Computed values

Within optB88-vdW//r2SCAN+rVV10, the reaction O-H* + Ru(acac)3 → O-Ru(acac)2* + Hacac (Ru(acac)3 = tris(acetylacetonato)ruthenium) on amorphous HfO2 with 6.7 OH/nm² (simulation cell cross-section 2.39 nm²) (remark: r2SCAN+rVV10 missed its lab check on barriers; one patch of a glass that a learned potential made) is found to have an activation barrier (from the adsorbed state) of 1.31 eV and a transition-state energy (relative to the separated reactants) of -0.37 eV.